Computed values

[DFT-PBEsol] TiW2NbO8 (Pmm2), scandium-on-tungsten substitution (site 2 of 2), site fraction 1/4: near-Fermi-level density of states (DOS, window half-width ≈ 0.4 eV) = 0.383 states/eV per atom
[DFT-HSE06] Sc2Ir3Ga (10-10) (P-3m1), film 11.5 angstroms in thickness: workfunction = 3.9 eV